Relaxed structures from a DFT study of Ge on In's site at the In core of the 30° Shockley partial in InP (F-43m)

They can include metastable forms and reference structures, such as a clean host or a free molecule. Learned potentials proposed many of the starting structures, and made any amorphous part.

The defect in the dipole's cell (GeIn287P288, charge -1), relaxed in r2SCAN:
576
Lattice="22.3452 -20.4671 0.9988 21.172 20.4671 -0.9253 0 0 16.707" pbc="T T T"
P 13.005 9.793 -0.403
P 27.514 9.777 -0.252
In 15.43 10.642 -0.28
In 29.912 10.632 -0.343
P 15.458 13.21 -0.263
In 17.968 3.834 -0.151
P 17.895 6.387 -0.225
P 25.143 6.372 -0.189
In 20.312 7.226 -0.188
In 27.545 7.225 -0.244
P 20.284 9.782 -0.206
In 22.696 10.628 -0.199
P 22.699 13.184 -0.162
In 17.887 14.043 -0.175
In 25.105 14.035 -0.197
In 25.212 3.818 -0.123
P 17.961 16.602 -0.086
P 25.13 16.59 -0.114
In 20.385 17.471 -0.061
In 15.86 0.439 0.038
In 22.95 0.412 0.028
P 13.522 -0.483 0.143
In 27.99 -2.986 0.247
In 13.55 -3.036 0.294
P 30.53 -7.222 0.395
P 32.985 -3.732 0.385
In 11.179 -6.569 0.485
In 32.949 -6.319 0.489
P 11.227 -4.054 0.496
P 8.741 -7.293 0.62
In 6.348 -3.008 0.74
In 35.427 -2.926 0.858
P 6.39 -0.445 0.873
In 4.057 0.469 0.989
P 42.934 -0.435 1.086
In 40.535 0.427 1.141
P 4.403 3.003 1.242
P 35.66 -0.399 1.283
In 6.859 3.831 1.305
P 6.92 6.39 1.419
In 35.925 3.876 1.515
P 9.971 -0.64 1.644
P 35.97 6.428 1.557
In 9.36 7.206 1.617
P 11.89 2.92 1.719
P 33.517 3.126 1.682
In 31.142 7.283 1.71
P 31.133 9.826 1.732
In 11.793 10.673 1.667
In 14.301 3.822 1.847
P 14.242 6.382 1.765
P 28.761 6.384 1.835
P 16.65 9.79 1.818
In 26.311 10.628 1.844
In 28.824 3.826 1.9
P 21.525 6.376 1.908
In 16.665 7.23 1.851
In 23.935 7.223 1.9
P 23.904 9.779 1.887
In 19.071 10.632 1.88
P 19.09 13.191 1.915
P 26.305 13.183 1.878
In 21.505 14.045 1.934
P 31.273 -0.45 1.994
P 19.187 2.975 1.959
P 26.428 2.97 1.968
In 21.597 3.821 1.977
P 21.565 16.603 2.024
In 23.977 17.469 1.999
P 24.179 -0.443 2.12
In 12.244 0.41 2.146
In 19.355 0.426 2.138
In 26.574 0.418 2.094
In 21.927 -16.621 2.242
P 16.955 -0.429 2.187
P 19.516 -17.484 2.286
P 22.001 -14.063 2.331
In 24.419 -13.212 2.338
In 21.996 -6.394 2.34
P 21.93 -3.839 2.265
In 17.105 -2.981 2.3
In 24.341 -2.995 2.275
In 33.532 0.651 2.284
In 17.199 -13.193 2.397
P 24.443 -10.652 2.37
P 17.202 -10.641 2.425
In 19.611 -9.794 2.374
In 26.865 -9.809 2.416
P 19.584 -7.239 2.357
P 26.856 -7.248 2.386
In 14.756 -6.406 2.447
P 14.713 -3.851 2.408
P 29.233 -3.838 2.363
In 31.651 -2.952 2.405
In 29.277 -6.398 2.464
In 9.964 -3.104 2.482
P 31.726 -10.683 2.561
In 12.376 -9.819 2.567
P 12.36 -7.271 2.609
P 34.163 -7.215 2.603
In 7.535 -6.441 2.717
In 36.599 -6.405 2.826
P 7.56 -3.89 2.779
In 7.819 0.426 2.808
P 36.666 -3.845 2.919
In 39.111 -3.014 3.015
P 2.967 -0.438 3.095
In 0.579 0.436 3.145
P 39.389 -0.465 3.235
In 37.008 0.37 3.344
P 8.13 2.927 3.377
P 37.101 2.955 3.568
In 10.59 3.721 3.749
P 10.581 6.308 3.728
In 34.777 7.271 3.659
In 32.384 3.984 3.804
P 32.35 6.511 3.799
In 12.997 7.21 3.835
P 13.004 9.786 3.774
In 29.926 10.655 3.833
In 27.555 7.237 3.924
P 27.526 9.791 3.923
In 15.43 10.629 3.902
P 15.459 13.193 3.924
P 15.526 2.97 3.973
P 30.042 2.97 3.975
In 17.95 3.819 4.03
In 25.219 3.823 4.048
P 17.885 6.378 3.953
P 25.153 6.379 3.986
In 20.304 7.223 3.99
P 20.284 9.782 3.971
In 22.698 10.635 3.977
P 22.712 13.195 4.014
In 17.883 14.035 4.009
In 25.122 14.053 3.98
In 30.139 0.394 4.13
P 22.82 2.969 4.072
P 17.95 16.594 4.108
P 25.187 16.614 4.062
In 20.37 17.46 4.125
P 20.592 -0.437 4.216
P 27.75 -0.45 4.213
In 15.662 0.424 4.237
In 22.985 0.419 4.203
P 23.124 -17.474 4.327
In 25.548 -16.614 4.336
In 20.723 -2.989 4.349
In 18.318 -16.625 4.388
P 25.626 -14.056 4.431
In 20.799 -13.207 4.426
P 23.209 -7.243 4.436
In 18.381 -6.394 4.449
P 18.322 -3.841 4.381
P 25.566 -3.846 4.381
In 27.983 -2.996 4.424
P 13.224 -0.438 4.369
P 18.391 -14.064 4.47
In 28.053 -13.211 4.499
P 20.813 -10.648 4.46
P 28.089 -10.647 4.516
In 16.005 -9.797 4.524
In 23.229 -9.8 4.455
P 15.979 -7.248 4.518
In 25.628 -6.403 4.463
P 32.991 -3.727 4.549
In 13.48 -2.986 4.474
P 13.605 -10.656 4.621
In 30.518 -9.799 4.63
P 30.533 -7.222 4.569
In 11.116 -6.358 4.67
In 32.952 -6.316 4.663
P 11.062 -3.77 4.691
P 8.735 -7.261 4.797
In 6.433 -3.002 4.91
In 35.46 -2.976 5.012
P 6.728 -0.442 5.002
In 4.283 0.427 5.137
In 33.602 0.656 5.1
P 42.899 -0.448 5.287
In 40.522 0.431 5.358
P 4.437 2.982 5.41
P 35.844 -0.471 5.465
In 6.879 3.814 5.462
P 6.93 6.378 5.583
In 35.96 3.905 5.664
P 35.984 6.449 5.735
In 9.363 7.204 5.786
In 11.793 10.669 5.841
P 11.841 2.883 5.925
P 33.576 3.101 5.865
P 14.229 6.36 5.947
In 31.14 7.298 5.901
P 31.132 9.838 5.915
In 14.271 3.792 6.037
In 28.817 3.834 6.037
P 28.76 6.391 6.008
In 16.654 7.217 6.03
P 16.646 9.781 6.002
In 26.309 10.624 6.017
P 19.19 2.975 6.131
P 26.426 2.971 6.143
In 21.598 3.822 6.147
P 21.526 6.376 6.082
In 23.934 7.223 6.071
P 23.902 9.778 6.061
In 19.068 10.626 6.059
P 19.092 13.187 6.096
P 26.3 13.176 6.059
In 21.507 14.044 6.109
P 31.495 -0.371 6.22
P 21.571 16.603 6.198
In 23.982 17.478 6.162
P 16.972 -0.437 6.285
P 24.172 -0.443 6.316
In 19.366 0.426 6.275
In 26.563 0.419 6.29
In 21.928 -16.613 6.424
P 19.517 -17.479 6.465
P 22.001 -14.056 6.509
In 24.417 -13.199 6.517
P 24.446 -10.64 6.547
P 19.586 -7.235 6.542
In 21.998 -6.392 6.521
P 14.712 -3.858 6.535
P 21.931 -3.837 6.452
P 29.261 -3.816 6.532
In 17.104 -2.988 6.456
In 24.343 -2.995 6.457
In 17.216 -13.184 6.57
P 17.208 -10.633 6.609
In 19.616 -9.789 6.555
In 26.87 -9.798 6.596
P 26.867 -7.235 6.562
In 14.761 -6.41 6.604
In 29.291 -6.382 6.636
In 31.679 -2.908 6.569
In 12.099 0.397 6.564
P 31.726 -10.685 6.736
In 12.378 -9.821 6.7
P 12.362 -7.275 6.698
P 34.16 -7.22 6.778
In 7.53 -6.456 6.909
In 9.928 -3.1 6.918
In 36.599 -6.42 7.011
P 7.53 -3.91 7
P 36.66 -3.859 7.108
In 39.099 -3.007 7.204
P 2.995 -0.427 7.196
In 7.679 0.446 7.232
In 0.599 0.436 7.287
P 39.351 -0.454 7.45
In 36.989 0.461 7.531
P 8.086 2.965 7.578
P 9.93 -0.631 7.746
P 37.118 3.009 7.741
In 34.771 7.295 7.829
In 10.56 3.743 7.941
In 32.36 3.931 7.93
P 10.572 6.324 7.907
P 32.361 6.469 7.97
In 12.994 7.216 8.012
P 13.003 9.792 7.951
In 29.913 10.633 8.021
P 15.556 2.973 8.146
P 30.01 3.007 8.147
P 17.893 6.388 8.13
In 27.543 7.229 8.098
P 20.284 9.782 8.149
P 27.514 9.78 8.099
In 15.43 10.635 8.084
P 15.459 13.203 8.115
In 30.187 0.462 8.246
P 22.809 2.967 8.248
In 17.966 3.835 8.202
In 25.208 3.822 8.22
P 25.142 6.375 8.162
In 20.31 7.226 8.165
In 22.696 10.628 8.153
P 22.7 13.184 8.192
In 17.886 14.042 8.187
In 25.105 14.035 8.157
P 25.132 16.589 8.241
P 17.957 16.604 8.288
In 20.384 17.469 8.303
P 20.547 -0.431 8.399
P 27.812 -0.437 8.377
In 15.858 0.44 8.391
In 22.952 0.414 8.387
P 23.131 -17.475 8.501
In 25.557 -16.615 8.499
In 20.707 -2.983 8.527
P 13.521 -0.483 8.496
In 18.351 -16.611 8.573
P 18.399 -14.054 8.649
P 25.628 -14.057 8.599
In 20.808 -13.2 8.607
P 20.822 -10.643 8.639
In 23.236 -9.795 8.635
P 23.22 -7.237 8.613
In 18.368 -6.387 8.628
In 25.638 -6.394 8.639
P 18.3 -3.831 8.56
P 25.584 -3.835 8.558
In 13.55 -3.036 8.648
In 28.004 -2.989 8.593
In 28.059 -13.223 8.667
P 28.089 -10.656 8.691
In 15.991 -9.789 8.701
P 15.959 -7.236 8.699
P 30.526 -7.228 8.747
P 32.967 -3.749 8.724
P 13.578 -10.622 8.798
In 30.516 -9.805 8.807
In 11.179 -6.569 8.84
In 32.946 -6.338 8.841
P 11.227 -4.054 8.85
P 8.742 -7.293 8.978
In 6.349 -3.008 9.094
In 35.415 -3.012 9.182
P 6.392 -0.445 9.23
In 4.06 0.469 9.35
P 42.937 -0.437 9.465
In 40.54 0.428 9.545
P 35.711 -0.455 9.567
P 4.404 3.004 9.598
In 6.859 3.832 9.66
In 35.988 3.918 9.848
P 6.92 6.391 9.774
P 35.974 6.455 9.904
P 9.973 -0.64 9.995
In 33.545 0.666 9.978
P 33.565 3.148 10.04
In 9.36 7.206 9.972
In 11.794 10.672 10.022
P 11.89 2.921 10.073
P 14.242 6.382 10.119
In 31.152 7.268 10.079
P 31.137 9.814 10.094
In 14.3 3.823 10.201
In 28.791 3.854 10.226
P 28.757 6.402 10.185
In 16.665 7.228 10.208
In 23.932 7.225 10.25
P 16.652 9.789 10.181
P 23.903 9.78 10.239
In 19.072 10.63 10.236
In 26.31 10.628 10.196
P 26.306 13.182 10.231
P 19.184 2.975 10.312
P 26.415 2.969 10.314
In 21.594 3.822 10.327
P 21.524 6.376 10.26
P 19.093 13.19 10.273
In 21.507 14.042 10.29
P 31.37 -0.437 10.408
P 21.568 16.601 10.382
In 23.98 17.468 10.355
P 16.951 -0.43 10.54
P 24.194 -0.439 10.475
In 12.244 0.41 10.499
In 19.35 0.425 10.491
In 26.593 0.419 10.455
In 21.936 -16.617 10.605
P 21.936 -3.835 10.619
In 24.349 -2.991 10.63
P 19.523 -17.48 10.655
P 22.004 -14.059 10.689
In 17.213 -13.183 10.746
In 24.422 -13.208 10.694
P 24.446 -10.647 10.726
In 19.615 -9.789 10.728
P 19.588 -7.235 10.711
P 26.863 -7.239 10.741
In 22 -6.39 10.694
P 29.249 -3.822 10.717
In 17.104 -2.982 10.654
P 17.205 -10.634 10.778
In 26.869 -9.802 10.771
In 14.755 -6.408 10.801
In 29.286 -6.389 10.817
P 14.711 -3.853 10.762
In 9.965 -3.103 10.835
In 31.682 -2.985 10.778
P 31.725 -10.682 10.917
In 12.377 -9.823 10.922
P 12.36 -7.275 10.964
P 34.159 -7.214 10.961
In 7.535 -6.439 11.072
P 7.561 -3.889 11.133
In 36.589 -6.387 11.194
In 7.825 0.427 11.162
P 36.629 -3.814 11.301
In 39.082 -3 11.372
P 2.97 -0.44 11.456
In 0.584 0.436 11.514
P 39.267 -0.438 11.599
In 36.881 0.458 11.729
P 8.133 2.928 11.731
P 37.087 3.009 11.937
In 34.772 7.254 12.022
In 10.592 3.723 12.103
P 10.583 6.31 12.082
P 13.005 9.79 12.129
In 32.342 3.891 12.175
P 32.361 6.434 12.156
In 12.999 7.213 12.19
In 29.926 10.655 12.187
P 15.526 2.969 12.327
P 29.979 3.008 12.319
P 17.887 6.375 12.308
P 25.147 6.381 12.337
In 20.305 7.222 12.344
In 27.546 7.242 12.28
P 20.286 9.78 12.325
P 27.524 9.794 12.276
In 15.428 10.641 12.258
In 22.699 10.632 12.332
P 15.454 13.209 12.284
In 25.125 14.051 12.334
P 22.814 2.969 12.422
In 17.951 3.817 12.384
In 25.21 3.828 12.398
P 22.715 13.192 12.368
In 17.881 14.044 12.36
P 25.191 16.612 12.416
In 22.978 0.418 12.549
In 30.186 0.475 12.497
P 17.94 16.604 12.454
In 20.364 17.462 12.475
P 20.586 -0.439 12.565
P 27.805 -0.434 12.562
In 15.66 0.424 12.591
P 23.128 -17.474 12.689
In 25.551 -16.611 12.693
P 18.32 -3.845 12.735
P 25.58 -3.836 12.736
In 20.721 -2.991 12.702
P 13.222 -0.439 12.722
In 18.328 -16.614 12.754
P 18.386 -14.057 12.828
P 25.626 -14.054 12.787
In 20.798 -13.202 12.783
P 20.814 -10.644 12.815
In 23.231 -9.796 12.811
P 23.215 -7.237 12.79
In 18.378 -6.398 12.803
In 25.635 -6.395 12.819
In 13.479 -2.987 12.828
In 27.999 -2.983 12.782
In 28.054 -13.209 12.854
P 28.089 -10.645 12.871
In 16 -9.807 12.88
P 15.976 -7.257 12.872
P 30.528 -7.219 12.926
P 32.973 -3.74 12.926
P 13.599 -10.672 12.976
In 30.516 -9.797 12.985
In 11.116 -6.36 13.025
In 32.948 -6.327 13.026
P 11.061 -3.771 13.044
P 8.735 -7.262 13.151
In 6.436 -3.001 13.263
In 35.398 -2.885 13.381
P 6.735 -0.442 13.355
In 4.292 0.428 13.491
P 42.861 -0.442 13.633
In 40.473 0.431 13.703
P 35.494 -0.314 13.761
P 4.442 2.983 13.764
In 6.883 3.816 13.815
P 6.932 6.381 13.936
In 35.892 3.853 14.061
P 35.95 6.405 14.101
In 9.365 7.208 14.139
P 33.51 2.941 14.218
In 31.143 7.281 14.245
In 11.796 10.674 14.197
P 11.842 2.883 14.279
P 14.23 6.36 14.3
P 31.133 9.823 14.26
In 14.272 3.793 14.391
In 28.791 3.847 14.427
P 21.526 6.374 14.436
P 28.753 6.399 14.362
In 16.655 7.218 14.383
In 23.934 7.221 14.428
P 16.648 9.782 14.351
P 23.902 9.776 14.416
In 19.07 10.627 14.41
In 26.308 10.622 14.374
P 19.094 13.188 14.442
P 26.3 13.174 14.414
P 31.51 -0.323 14.548
P 19.191 2.973 14.485
P 26.409 2.969 14.492
In 21.6 3.82 14.503
In 21.508 14.044 14.46
P 21.572 16.603 14.544
In 23.983 17.478 14.511
P 16.97 -0.439 14.638
In 19.364 0.423 14.627
In 26.552 0.416 14.623
P 24.163 -0.446 14.656
P 19.509 -17.481 14.827
In 21.922 -16.613 14.781
P 21.928 -3.842 14.804
In 17.102 -2.99 14.809
In 24.34 -2.997 14.808
P 21.998 -14.055 14.864
In 17.186 -13.21 14.931
In 24.415 -13.196 14.872
P 24.448 -10.637 14.901
In 19.604 -9.801 14.909
P 19.58 -7.245 14.896
P 26.874 -7.226 14.918
In 21.992 -6.398 14.875
P 14.711 -3.861 14.888
P 29.273 -3.79 14.896
In 12.099 0.397 14.918
P 17.194 -10.654 14.965
In 26.872 -9.791 14.951
In 14.759 -6.414 14.958
In 29.299 -6.364 14.996
In 31.694 -2.885 14.958
P 31.728 -10.681 15.09
In 12.376 -9.829 15.056
P 12.361 -7.282 15.051
P 34.162 -7.214 15.138
Ge 33.644 0.686 15.077
In 7.529 -6.454 15.261
In 9.928 -3.099 15.272
In 36.587 -6.369 15.357
P 7.53 -3.909 15.354
P 36.631 -3.798 15.455
In 39.086 -2.997 15.549
P 2.992 -0.426 15.54
In 0.595 0.436 15.622
In 7.682 0.447 15.586
P 39.268 -0.441 15.777
In 36.863 0.419 15.869
P 8.088 2.966 15.932
P 9.93 -0.631 16.103
P 37.084 2.977 16.113
In 34.76 7.283 16.2
In 10.562 3.743 16.295
In 32.36 3.917 16.295
P 10.574 6.325 16.26
P 32.351 6.459 16.315
In 12.995 7.217 16.366
P 15.558 2.972 16.5
P 29.999 2.992 16.498
In 30.146 0.436 16.589
P 22.811 2.965 16.604
P 20.545 -0.434 16.749
P 27.766 -0.441 16.711
P 23.132 -17.476 16.851
In 18.31 -16.623 16.926
In 25.557 -16.615 16.85
P 18.298 -3.835 16.913
P 25.574 -3.842 16.91
In 20.704 -2.986 16.879
P 18.384 -14.066 17.005
P 25.629 -14.057 16.951
In 20.794 -13.208 16.96
In 28.06 -13.222 17.019
P 20.815 -10.651 16.991
P 28.091 -10.654 17.044
In 23.229 -9.801 16.988
P 23.214 -7.243 16.966
In 18.365 -6.391 16.981
In 25.632 -6.399 16.993
In 15.986 -9.796 17.057
P 15.957 -7.242 17.052
P 13.575 -10.632 17.154
In 30.518 -9.8 17.159
